DFT results

1. film of Ag(001) on BaO-terminated BaTiO3(001): r²SCAN+rVV10 (remark: this method failed a lab check: a work of adhesion's change between two substrates) work of interfacial separation per unit area 0.540 J/m², adhesion work (no more than twice the surface energy of the metal) 0.537 J/m², contact angle (CA) 126 °
2. CdP2(100)/Ba2ZnO3(001) stack: r²SCAN+rVV10 interface separation energy 0.966 J/m², shortest nearest-neighbour distance across the interface 2.15 Å, interfacial dipole shift 1.74 eV
3. Ti3O(10-11)/Cu(100) stack, lattice match 4: r²SCAN+rVV10 interface separation energy 3.50 J/m², shortest nearest-neighbour distance across the interface 2.37 Å, contact potential difference Φ(Ti3O) − Φ(Cu) -1.10 eV
4. MgMoO4(110)/AlAs(110) stack: r²SCAN+rVV10 interface separation energy 0.604 J/m², shortest nearest-neighbour distance across the interface 1.80 Å, interfacial dipole shift -1.76 eV
5. ZnTe(110)/NaTmS2(10-14) stack: r²SCAN+rVV10 interface separation energy 0.277 J/m², shortest nearest-neighbour distance across the interface 2.41 Å, interfacial dipole shift 0.619 eV
6. Ba2SnO4(001)/BaMoO4(001) stack: r²SCAN+rVV10 interface separation energy 0.613 J/m², shortest nearest-neighbour distance across the interface 2.74 Å, interfacial dipole shift -1.28 eV
7. I4/mmm BaO2(001) on P21/m TiS3(001): r²SCAN+rVV10 interface separation energy 0.380 J/m², shortest nearest-neighbour distance across the interface 2.95 Å, interfacial dipole shift -0.503 eV
8. P4/nmm LaCuOSe(102) on P63/mmc WS2(0001): r²SCAN+rVV10 interface separation energy 0.440 J/m², shortest nearest-neighbour distance across the interface 2.36 Å, interfacial dipole shift -0.255 eV
9. WC(10-10)/Cu2SiS3(010) stack: r²SCAN+rVV10 (remark: this method failed a lab check: work of separation) interface separation energy 1.63 J/m²
10. Ba3Nb2O8(0001)/ThO2(111) stack: r²SCAN+rVV10 interface separation energy 0.667 J/m², shortest nearest-neighbour distance across the interface 2.33 Å, interfacial dipole shift -2.13 eV
11. Fm-3m Al(111) on Fdd2 PtF4(100): r²SCAN+rVV10 (remark: this method failed a lab check: work of separation) interface separation energy 2.26 J/m²
12. Cmce KO(111) on P63/mmc MoTe2(0001), fit 2: r²SCAN+rVV10 interface separation energy 0.297 J/m², shortest nearest-neighbour distance across the interface 3.47 Å, interfacial dipole shift -2.09 eV